Computed values

optB88-vdW//rev-vdW-DF2 predicts that PF3 adsorbed on Si-terminated NiSi2(111) (remark: the same calculation in rev-vdW-DF2 missed its lab check) has a chemisorption or physisorption energy (negative if bound) of -0.36 eV and a ΔE_form with HF, PH3 and H2 gases as the energy reference of -1.90 eV. r2SCAN+rVV10 predicts that SiH2I2 adsorbed on β-Si3N4(0001) with 6.0 NH2 and 6.0 NH per nm² (coverage 0.67 per nm², intact) (remark: not checked against measurements) has an E_slab+ads − E_slab − E_ads,free of -0.68 eV. HSE06-D3//r2SCAN+rVV10 predicts that atomic Cl adsorbed on 4H-SiC(0001), with one H on each top Si atom (surface concentration 1.02E14 cm-2) (remark: not checked against measurements; at best metastable, as a reacted form is lower in r2SCAN+rVV10; a bond of the surface opens) has an E_slab+ads − E_slab − E_ads,free of 0.08 eV and an E(adsorbate/surface) − E(surface) − ½E(Cl2) of 1.40 eV. RPBE//rev-vdW-DF2 predicts that SiH4 adsorbed on the Ru (10-11) facet (remark: the same calculation in rev-vdW-DF2 missed its lab check; some starts fell apart, so it may be short-lived) has a chemisorption or physisorption energy (negative if bound) of -1.60 eV. CCSD(T)-corrected RPA+rSE//r2SCAN+rVV10 gives H2O/Si(111):Cl, with each top-layer Si bonded to a single Cl (molecular adsorbate, areal density 0.87 nm⁻²) (remark: not checked against measurements) an E_slab+ads − E_slab − E_ads,free of -0.12 eV. CCSD(T)-corrected RPA+rSE//r2SCAN+rVV10 gives HF adsorbed on dried amorphous SiO2, with strained, exposed Si and 1.4 free OH per nm² (coverage 0.69 per nm², intact) (remark: not checked against measurements; one small patch, and a learned potential made the glass; the surface is metastable, as it has a lower form) an E_slab+ads − E_slab − E_ads,free of -0.60 eV. optB88-vdW//rev-vdW-DF2 gives CH2CCHC(CH2)OH adsorbed on the Mo (111) facet (remark: the same calculation in rev-vdW-DF2 missed its lab check) a chemisorption or physisorption energy (negative if bound) of -3.79 eV and a ΔE_form with CH4, H2O and H2 gases as the energy reference of 3.88 eV. ωB97M-V//r2SCAN+rVV10 predicts that adsorbed RuO4 on clean InP(110) (molecular adsorbate, areal density 0.68 nm⁻²) (remark: the same calculation in r2SCAN+rVV10 missed its lab check; partly dissociated, with a bond stretched by over 18%; at best metastable, as a reacted form is lower in r2SCAN+rVV10) has an E_slab+ads − E_slab − E_ads,free of -4.40 eV. rev-vdW-DF2 predicts that PF3 adsorbed on Rh(111) precovered with 5.1 P per nm² (1.57 nm² cell) (remark: this method missed its lab check on clean surfaces; the surface itself rearranges) has a chemisorption or physisorption energy (negative if bound) of -1.45 eV. RPBE-D3//r2SCAN+rVV10 gives NH3 on hydroxyl-covered α-Al2O3 (1-102) with μ1-OH and bridging OH densities of 4.1 and 4.1 nm⁻², respectively (molecular adsorbate, areal density 0.82 nm⁻²) (remark: not checked against measurements) an E_slab+ads − E_slab − E_ads,free of -1.74 eV. rev-vdW-DF2 gives SiMe3Cl adsorbed on bare cubic TaN(100), distorted (molecular adsorbate, areal density 0.65 nm⁻²) (remark: the same calculation in r2SCAN+rVV10 missed its lab check; the thin slab distorts; the surface is metastable, as it has a lower form; at best metastable, as a reacted form is lower in r2SCAN+rVV10) an E_slab+ads − E_slab − E_ads,free of -0.66 eV. rev-vdW-DF2 gives Al(N(CH3)2)F2(ads) on RuAl(100) with outermost Al layer (remark: this method missed its lab check) a chemisorption or physisorption energy (negative if bound) of -2.96 eV and a ΔE_f (vs. Al(s), CH4(g), NH3(g), HF(g), H2(g)) of -3.95 eV. HSE06-D3//r2SCAN+rVV10 predicts that NH3 adsorbed on bare amorphous InGaZnO4 (coverage 0.86 per nm², intact) (remark: not checked against measurements; one small patch, and a learned potential made the glass) has an E_slab+ads − E_slab − E_ads,free of -1.60 eV. optB88-vdW//rev-vdW-DF2 predicts that SiI3N(C(CH3)(NCH(CH3)2))(CH(CH3)2) adsorbed on Ni-terminated δ-Ni2Si(100) (axes b < a < c) (remark: the same calculation in rev-vdW-DF2 missed its lab check; a lower, chelated state may have been missed) has a chemisorption or physisorption energy (negative if bound) of -2.08 eV and a formation energy, gas references CH4, NH3, SiH4, HI and H2 of 1.83 eV. r2SCAN+rVV10 predicts that octafluorocyclobutane adsorbed on bare monoclinic ZrO2(-111) (molecular adsorbate, areal density 0.75 nm⁻²) (remark: not checked against measurements) has an E_slab+ads − E_slab − E_ads,free of -0.66 eV. rev-vdW-DF2 gives C2H2 adsorbed on Ir(111) precovered with 23.3 B per nm² (1.03 nm² cell) (remark: this method missed its lab check on clean surfaces; the surface itself rearranges; the layer rearranges into a higher form than its reference, and a lower one may exist; the search may have missed a lower arrangement of the layer) a chemisorption or physisorption energy (negative if bound) of -4.13 eV and a change in adsorption energy relative to the clean surface (positive = weaker binding) of -1.07 eV. ωB97M-V//r2SCAN+rVV10 gives CH3F adsorbed on hydroxylated monoclinic HfO2(-111), with 2.3 terminal OH and 2.3 bridging OH per nm² (coverage 0.76 per nm², intact) (remark: not checked against measurements) an E_slab+ads − E_slab − E_ads,free of -0.82 eV. RPBE//rev-vdW-DF2 predicts that NO adsorbed on the Si-terminated CoSi2(111) surface (remark: the same calculation in rev-vdW-DF2 missed its lab check) has a chemisorption or physisorption energy (negative if bound) of -1.03 eV and a ΔE_form with NH3, H2O and H2 gases as the energy reference of 3.06 eV. optB88-vdW//rev-vdW-DF2 predicts that SiCl3OC(CH3)(CHC(CH3)(O)) adsorbed on Si-terminated MnP-type RhSi(011) (axes b < a < c) (remark: the same calculation in rev-vdW-DF2 missed its lab check; a lower, chelated state may have been missed) has a chemisorption or physisorption energy (negative if bound) of -2.31 eV and a formation energy, gas references CH4, H2O, SiH4, HCl and H2 of -0.03 eV. rev-vdW-DF2 gives SiBr2Cl2(ads) on the mixed Mo–Si termination of tetragonal MoSi2(110) (remark: this method missed its lab check) a chemisorption or physisorption energy (negative if bound) of -2.28 eV and a reaction energy of formation from gaseous HCl, SiH4, HBr and H2 of -5.34 eV. rev-vdW-DF2//r2SCAN+rVV10 predicts that HCl on GaN(10-10) with NH2 on all top Ga sites and H on all top N sites, one per site (molecular adsorbate, areal density 1.01 nm⁻²) (remark: not checked against measurements; at best metastable, as a reacted form is lower in r2SCAN+rVV10) has an E_slab+ads − E_slab − E_ads,free of -0.17 eV. optB88-vdW//rev-vdW-DF2 gives Al(C2H5)2I(ads) on Al-terminated CuAl2(001), θ phase (remark: the same calculation in rev-vdW-DF2 missed its lab check) a chemisorption or physisorption energy (negative if bound) of -1.64 eV and a formation energy referenced to solid Al and gas-phase CH4, HI and H2 of -0.02 eV. HSE06-D3//r2SCAN+rVV10 predicts that SO2/hydroxylated anatase TiO2(001), terminal OH density 4.7 nm⁻² (molecular adsorbate, areal density 0.78 nm⁻²) (remark: not checked against measurements; the real surface's reconstruction is left out) has an E_slab+ads − E_slab − E_ads,free of -0.55 eV. RPBE-D3//r2SCAN+rVV10 predicts that Si0.5Ge0.5(100) with OH on each dimer's Si and H on its Ge, on alternate sides of the row, with adsorbed ClF3 (molecular adsorbate, areal density 0.82 nm⁻²) (remark: not checked against measurements; one random arrangement of the alloy; at best metastable, as a reacted form is lower in r2SCAN+rVV10) has an E_slab+ads − E_slab − E_ads,free of -0.85 eV.